Calculated properties

[HSE06 hybrid DFT] C on O's site with added H near the interface of amorphous Al2O3 on β-Ga2O3(-201), β-Ga2O3, d = 3.4 Å from interface 1 (remark: one site in one model): net spin magnetic moment in charge state +1 = 0.00 μB
[HSE06 hybrid DFT] V_O defect in the interface region of GeO2 on Ge(111), distance to interface 1 = 2.3 Å, in a-GeO2, Ge coordination number 2 (remark: one site in one model): net spin magnetic moment in charge state 0 = 0.00 μB, minimum Ge–Ge distance across the vacancy (q = 0) = 2.53 Å